Calculated properties

amorphous InGaZnO4 of low density (5.53 g/cm³), O atom (bonded to 1 In and 2 Ga; 2.74 Å from the defect) at an O vacancy (charge 0; the missing O was bonded to 2 In and 1 Ga; nearest metals Ga at 1.2 Å, In at 1.8 Å, In at 2.6 Å, Ga at 3.3 Å and Zn at 3.6 Å); HSE06 on r2SCAN geometries (remark: such values missed their lab check; a learned potential made the glass); ¹⁷O quadrupole coupling constant (C_Q) 5.27 MHz